Simulation summary

The N_i-S_Al defect pair (S off-center) in Al (Fm-3m, no. 225) (108-site supercell, 3.40 Å apart, sharing no host neighbours, N beside 4 Al, S beside 3 Al) was studied in r2SCAN meta-GGA, where its change in the relaxation volume on pairing equals -1.6 Å³, its largest displacement of a host atom equals 0.30 Å, its Bader charge of N equals -2.49 e, its shortest N-Al distance equals 1.84 Å, its Bader charge of S equals -1.77 e and its shortest S-Al distance equals 2.38 Å.

The Ti-P complex formed by replacing two Cu atoms with one Ti and one P in Cu (Fm-3m, no. 225) (108-site supercell, 3.57 Å apart, on lattice sites 3.57 Å apart, sharing 4 host neighbours) was studied in r2SCAN meta-GGA, where its change in the relaxation volume on pairing equals 0.2 Å³, its largest displacement of a host atom equals 0.05 Å, its Bader charge of Ti equals 1.38 e, its shortest Ti-Cu distance equals 2.56 Å, its displacement of Ti off the lattice site equals 0.02 Å and its Bader charge of P equals -0.56 e.